## Fe4Ir in I4/mmm
r2SCAN meta-GGA results
theoretical VBM–CBM gap: 0.00 eV

## ScMgPS in Pnma, (102) surface
r2SCAN+rVV10 results
E_surf: 1.00 J/m²